A neutral V_Co center in CoAl2O4 spinel (28-atom cell) was studied in r2SCAN+rVV10, where its net spin moment of the cell equals 2.999 μB and its largest spin moment on one atom equals 2.964 μB.
A neutral V_Ga center in GaAl3O6 (R3, no. 146) (40-atom cell) was studied in PBE+D4, where its net spin moment of the cell equals 3 μB and its largest spin moment on one atom equals 0.395 μB.
Within DFT (LDA), Bi substituting for Te (site 1 of 2) in In3GaTe2Se2 (P3m1) (1 in 8) (remark: doubtful: the moment doesn't fit the electron count, so bands are partly filled on this k-mesh) is found to have a net spin moment of the cell of 0.549 μB and a largest spin moment on one atom of 0.103 μB.
Within DFT-PBEsol, a neutral Al vacancy (next to 1 Al and 3 Se) in a sheet of Al2SeS (36-atom cell) (remark: doubtful: the moment doesn't fit the electron count, so bands are partly filled on this k-mesh) is found to have a net spin moment of the cell of 0.805 μB and a largest spin moment on one atom of 0.038 μB.
A neutral Ti_i center in NZP-type CaTi4P6O24 (35-atom cell) was studied in WC, where its net spin moment of the cell equals 0.010 μB and its largest spin moment on one atom equals 1.591 μB.
A Pb_Al center in YGaAl2N4 (P-42m, no. 111) (1 in 8) was studied in DFT-PBEsol, where its net spin moment of the cell equals 0.924 μB and its largest spin moment on one atom equals 0.125 μB.
Within DFT-PBEsol, a Sn_P center (next to 3 Al and 1 In) in CuPt-ordered InAlP2 (1 in 14) (remark: doubtful: the moment doesn't fit the electron count, so bands are partly filled on this k-mesh) is found to have a net spin moment of the cell of 0.778 μB and a largest spin moment on one atom of 0.087 μB.
A Fe_Ga center in GaP (1 in 16) was studied in RPBE (remark: doubtful: the moment doesn't fit the electron count, so bands are partly filled on this k-mesh), where its net spin moment of the cell equals 4.761 μB and its largest spin moment on one atom equals 3.167 μB.
Within DFT-r2SCAN, a neutral V_As center (site 4 of 5) in Ga2In3As5 (Cm, no. 8) (40-atom cell) (remark: doubtful) is found to have a net spin moment of the cell of 0.111 μB and a largest spin moment on one atom of 0.008 μB.
Within DFT-PBEsol, N substituting for O (4-fold site) in SnSiO4 (Cmmm) (25% N) is found to have a net spin moment of the cell of 1 μB and a largest spin moment on one atom of 0.582 μB.
Within DFT-PBEsol, a neutral H interstitial in Li2ClBr (P4/mmm) (32-atom cell) is found to have a net spin moment of the cell of 1 μB and a largest spin moment on one atom of 0.770 μB.
Within DFT-PBE, a Cd_Ni center (site 1 of 3) in CaHfNi10 (P6/mmm, no. 191) (10% Cd) (remark: doubtful) is found to have a net spin moment of the cell of 1.843 μB.
N substituting for O (next to 1 Hf and 2 Zr) in HfZr2TiO8 (Cmmm) (1 in 16) was studied in SCAN, where its net spin moment of the cell equals 1 μB and its largest spin moment on one atom equals 0.538 μB.
A neutral Mg_Si center in antifluorite Mg2Si (24-atom cell) was studied in DFT-PBEsol (remark: doubtful), where its net spin moment of the cell equals 0.144 μB and its largest spin moment on one atom equals 0.006 μB.
Within SCAN, a neutral Y_i center in β-Y2Si2O7 (33-atom cell) is found to have a net spin moment of the cell of 1 μB and a largest spin moment on one atom of 0.177 μB.
A P_O center (site 1 of 4) in Y2TaNbO8 (C2, no. 5) (1 in 16) was studied in DFT-r2SCAN, where its net spin moment of the cell equals 1 μB and its largest spin moment on one atom equals 0.391 μB.